Calculated properties

Formula & Symmetry & Theory & Mean distance from As to its nearest neighbour [Å] \\
\hline
LiSeAsS & Pm & GGA-PBEsol & 2.200 \\